With r2SCAN meta-GGA, we obtain for GaInHf6 (space group P4/mmm, tetragonal) an interband imaginary permittivity ε″ at 3 eV of 14 and an interband imaginary permittivity ε″ at 5 eV of 8.6.